First-principles data

crystal	space group	theory	remark	result
Li2AgPS4	Pmn21	r2SCAN meta-GGA	-	electric field gradient Vzz at P 0.173 ×10²¹ V/m²; electric field gradient asymmetry η at the phosphorus nucleus 0.39
Al2Co3Sc	P-3m1, No. 164	r2SCAN meta-GGA	-	density of electronic states at εF 0.35 per eV per atom
V3ScBa2O11	P21/c, No. 14	r2SCAN meta-GGA	-	average QTAIM charge of Ba 1.68 e; average QTAIM charge of Sc 2.15 e; average QTAIM charge of V 2.24 e; average QTAIM charge of O -1.11 e
MgZnAl2	I-4m2	r2SCAN meta-GGA	-	interband imaginary permittivity ε″ at 0.5 eV 95; interband imaginary permittivity ε″ at 0.75 eV 64; interband imaginary permittivity ε″ at 1 eV 55; interband imaginary permittivity ε″ at 1.25 eV 40; interband imaginary permittivity ε″ at 1.5 eV 34; interband imaginary permittivity ε″ at 2 eV 33
NpLi4O5	I4/m, No. 87	r2SCAN+U	-	Np 6d orbital occupancy per atom 1.8; occupied Np 6d band center relative to the valence band maximum -3.39 eV; Np 5f orbital occupancy per atom 3.6; occupied Np 5f band center relative to the valence band maximum -1.26 eV; O 2p orbital occupancy per atom 4.8; occupied O 2p band center relative to the valence band maximum -2.09 eV
AlBiS3	Ama2, No. 40	r2SCAN+rVV10	elastically unstable	mass per unit volume 4.30 g/cm^3
Ni2Ho5Sb	I4/mcm, No. 140	r2SCAN meta-GGA	-	nearest-neighbour Ni–Ni distance 2.81 Å; NN Ho–Ni separation 2.82 Å; NN Ho–Sb separation 3.23 Å
LuKGeS3	P21/m, No. 11	r2SCAN+rVV10	-	occupied Ge 4s band center relative to the valence band maximum -7.36 eV; Ge 4p orbital occupancy per atom 2.1; S 3p orbital occupancy per atom 4.7; occupied S 3p band center relative to the valence band maximum -2.74 eV